Crystal  Space group  System  Functional  Remark  Result
rhombohedral LaAlO3  R-3c  vacancy of La, in its lowest form at each charge  HSE06  rough, as the host's stress is far from linear; the supercell may bias an open shell's anisotropy; it may have changed its form; not checked against measurements  formation energy at -2% (001) biaxial strain relative to the unstrained crystal, charge state -1, Fermi level at the valence band maximum 132 meV
diamond cubic Si  Fd-3m  interstitial Re, in its lowest form at each charge  HSE06  a charge isn't stable at this strain  formation energy at -2% (001) biaxial strain relative to the unstrained crystal, charge state -1, Fermi level at the valence band maximum -145 meV; formation energy at +2% (001) biaxial strain relative to the unstrained crystal, charge state -1, Fermi level at the valence band maximum -165 meV
low quartz (SiO2)  -  boron-on-silicon substitution paired with an arsenic-on-silicon substitution (BSi–AsSi), lowest-energy structure taken separately for each charge  HSE06  it may have changed its form; not checked against measurements  formation energy at -2% (001) biaxial strain relative to the unstrained crystal, q = 0 -143 meV
m-HfO2  -  hydrogen in an interstitial position paired with a fluorine-on-oxygen substitution (H(i)–F(O)), lowest-energy structure taken separately for each charge  HSE06  it may have changed its form; not checked against measurements  formation energy at -2% (001) biaxial strain relative to the unstrained crystal, q = 0 2 meV